According to hybrid DFT (HSE06), calcium incorporated on the potassium sublattice ($\mathrm{Ca_{K}}$) in SrKSb [P6$_{3}$/mmc, no. 194] (1 out of 16) has a theoretical largest energy gap near the Fermi level of 0.718 eV and a theoretical E$_{LUMO}$ − E$_{HOMO}$ of 0.000 eV. At the hybrid DFT (HSE06) level, the (10-10) surface of Ta5Mo [P-3m1] (15.9 Å film) (remark: doubtful: it includes the strain energy of another functional's geometry) shows a surface formation energy of 3.2 J m⁻². According to DFT (r2SCAN), In4GaAlN6 [No. 143] has a cell parameter a of 5.896 Å and a c-axis length of 5.533 Å. At the HISS level, the ordered Ga$_{0.5}$Al$_{0.5}$Bi(11$\bar{2}$0) surface [R3m, no. 160] (thickness t = 4.5 Å) shows a theoretical min. direct gap of 1.804 eV.